We ran TPSS on PbSbAsO6 (P312) and found that its electron effective mass m* is 0.36 m0.